Calculations on a free pair of neutral helium and iron atoms (lowest-energy state found, with respect to the isolated atoms) with scalar-relativistic LDA (remark: not checked against measurements) yield an interaction energy (0.05 Å apart) of 10373.9 eV, an interaction energy (0.07 Å apart) of 6551.9 eV, an interaction energy (0.1 Å apart) of 3868.6 eV, an interaction energy (0.125 Å apart) of 2723.9 eV, an interaction energy (0.15 Å apart) of 2015.0 eV and an interaction energy (0.2 Å apart) of 1196.7 eV.
With scalar-relativistic MP2, we obtain for an isolated pair of neutral Ne and Lu atoms (lowest electronic state found, relative to the separate atoms) (remark: not checked against measurements; less sure, as one determinant describes the pair poorly) an interaction energy (0.9 Å apart) of 115.6 eV.
Calculations on a free pair of neutral aluminum and krypton atoms (lowest-energy state found, with respect to the isolated atoms) with scalar-relativistic ωB97M-V (remark: not checked against measurements) yield an interaction energy (1.8 Å apart) of 5.762 eV, an interaction energy (2 Å apart) of 2.997 eV, an interaction energy (2.2 Å apart) of 1.601 eV, an interaction energy (2.4 Å apart) of 0.857 eV, an interaction energy (2.6 Å apart) of 0.446 eV and an interaction energy (2.8 Å apart) of 0.215 eV.
Calculations on a free pair of neutral osmium and lead atoms (lowest-energy state found, with respect to the isolated atoms) with scalar-relativistic ωB97M-V (remark: not checked against measurements) yield an interaction energy (0.45 Å apart) of 8144.0 eV, an interaction energy (0.5 Å apart) of 5647.1 eV, an interaction energy (0.6 Å apart) of 2934.0 eV, an interaction energy (0.7 Å apart) of 1642.5 eV, an interaction energy (0.8 Å apart) of 960.4 eV and an interaction energy (0.9 Å apart) of 581.4 eV.
With scalar-relativistic MP2, we obtain for an isolated pair of neutral Na and Sn atoms (lowest electronic state found, relative to the separate atoms) (remark: not checked against measurements) an interaction energy (1.2 Å apart) of 40.15 eV, an interaction energy (1.3 Å apart) of 26.63 eV, an interaction energy (1.4 Å apart) of 18.06 eV, an interaction energy (1.5 Å apart) of 12.45 eV, an interaction energy (1.6 Å apart) of 8.638 eV and an interaction energy (1.8 Å apart) of 3.986 eV.
Calculations on a free pair of neutral iron and molybdenum atoms (lowest-energy state found, with respect to the isolated atoms) with scalar-relativistic ωB97M-V (remark: not checked against measurements) yield an interaction energy (0.25 Å apart) of 11074.8 eV, an interaction energy (0.3 Å apart) of 7194.6 eV, an interaction energy (0.35 Å apart) of 4802.1 eV, an interaction energy (0.4 Å apart) of 3346.8 eV, an interaction energy (0.45 Å apart) of 2392.3 eV and an interaction energy (0.5 Å apart) of 1747.9 eV.
With scalar-relativistic r2SCAN, we obtain for a free pair of neutral carbon and antimony atoms (lowest-energy state found, with respect to the isolated atoms) (remark: not checked against measurements) an interaction energy (0.2 Å apart) of 5874.8 eV, an interaction energy (0.25 Å apart) of 3662.7 eV, an interaction energy (0.3 Å apart) of 2404.9 eV, an interaction energy (0.35 Å apart) of 1661.9 eV, an interaction energy (0.4 Å apart) of 1199.2 eV and an interaction energy (0.45 Å apart) of 886.8 eV.
With scalar-relativistic ωB97M-V, we obtain for a free pair of neutral rhodium and indium atoms (lowest-energy state found, with respect to the isolated atoms) (remark: not checked against measurements) an interaction energy (1.4 Å apart) of 42.75 eV, an interaction energy (1.5 Å apart) of 26.72 eV, an interaction energy (1.6 Å apart) of 16.13 eV, an interaction energy (1.8 Å apart) of 4.739 eV, an interaction energy (2 Å apart) of 0.119 eV and an interaction energy (2.2 Å apart) of -1.568 eV.